Calculated properties

Calculations on a C atom (bonded to 3 H and Al; C-Al 1.98 Å) of intact adsorbed AlMe3 on bare monoclinic-phase HfO<sub>2</sub> (001) substrate (coverage 0.95 × 10¹⁴ cm⁻²) with r2SCAN ΔSCF on r2SCAN+rVV10 geometries (remark: its lab check passed, but had no case like this; the surface is metastable, as it has a lower form; at best metastable, as a reacted form is lower) yield a C 1s core-level binding energy (CLBE, from the surface's pre-adsorption vacuum level, aligned to one measured peak) of 288.54 eV. With r2SCAN molecular dynamics, we obtain for the recoil ejection of Al from the surface of bare α-Al2O3(0001) (kick 50° from the outward normal at a random open azimuth to the Al atom, which has 3 Al-O bonds to the surface and is outermost, 1.37 nm² cell at 0 K, one trajectory after a recoil of 24.06 eV) a restoring force on Al at 57.26 fs of 1.18 eV/Å and a restoring force on Al at 70.93 fs of 0.47 eV/Å. Calculations on the complex formed by a substitutional Sc impurity at the Al site and a substitutional Y impurity at the Al site in wurtzite AlN (charge -1, spin 1/2, about C1 symmetry, nucleus: Sc with 4 N at 2.04 to 2.11 Å, part of the defect and with the most spin) with PBEsol on HSE06 geometries (remark: not checked against measurements; the sign means little, as η is near 1) yield a C<sub>Q</sub>(⁴⁵Sc) of -14.3 MHz. Calculations on gaseous AlF3(thf) (name: trifluoro(tetrahydrofuran)aluminium) with G0W0@ωB97X-D3(BJ)//ωB97X-D3(BJ) (remark: not checked against measurements) yield a binding energy of the occupied level numbered 20 from the HOMO, degenerate sets counted once of 35.0 eV and a binding energy of the occupied level numbered 21 from the HOMO, degenerate sets counted once of 35.1 eV. With r2SCAN on HSE06 geometries, we obtain for a substitutional Cl dopant in diamond cubic Si (Fd-3m) (charge 0, spin 1/2, about C1 symmetry, nucleus: Si with 4 Si at 2.35 to 2.36 Å, 3.63 Å from the atom with the most spin) (remark: may be spin-contaminated) an atomic spin population (Voronoi partitioning) of 0.033 electrons. With DFT-HSE06, we obtain for a substitutional Bi impurity at the C site in B<sub>4</sub>C (Cm) (at the 2a Wyckoff position, CN = 6 (B), d<sub>avg</sub> = 1.74 Å, Δμ<sub>i</sub> = 0 for all exchanged species, referenced to the pure elements) (remark: not checked against measurements) a formation energy for E<sub>F</sub> in the middle of the band gap of 8.36 eV, an energetically most favorable charge state, Fermi level halfway between VBM and CBM of 1 e, a defect formation energy at the valence band maximum (q = +1) of 6.46 eV and a defect formation energy at the valence band maximum (q = -1) of 12.17 eV. Calculations on Ni in an interstitial position in 4H-SiC (4H, q = +1, 1 unpaired spin(s)) with DFT-PBEsol (remark: rough, as its electronic state depends on the k-points; sensitive to a small gap between the defect's levels) yield an on-site IFC of Ni (softest axis) of 10.8 eV/Å², an intermediate principal value of the onsite force-constant tensor Φ<sub>ii</sub> of the nickel atom of 11.4 eV/Å² and an on-site IFC of Ni (stiffest axis) of 19.5 eV/Å². Calculations on the surface dissociation step CH<sub>3</sub>CHCH<sub>2</sub>* + * → CH<sub>3</sub>CCH<sub>2</sub>* + H* on Hf/N-terminated HfN(100) with harmonic transition-state theory on rev-vdW-DF2 (remark: this method missed its lab check on barriers) yield a 200 °C forward rate constant, log10(k/s⁻¹) of 4.5, a 300 °C forward rate constant, log10(k/s⁻¹) of 6.1, a 400 °C forward rate constant, log10(k/s⁻¹) of 7.2, a log10 of the site-normalized backward rate constant in s⁻¹ at unit coverages, 300 °C of 5.8 and a log10 of the reactive sticking coefficient at 300 °C of -3.0.